DFT results

Compound	Space group	Method	Result
Ba3SnN	P6_3/mmc	r²SCAN+rVV10	interband ε2 at 3 eV 7.2; interband ε2 at 5 eV 5.3
Fr2AgInF6	Fm-3m	r2SCAN meta-GGA	shear modulus 13.8 GPa; Young's modulus E 37.6 GPa; ν 0.37; mass density 6.81 g/cm3; bulk modulus (K) 47.1 GPa; elastic anisotropy (universal index) 0.08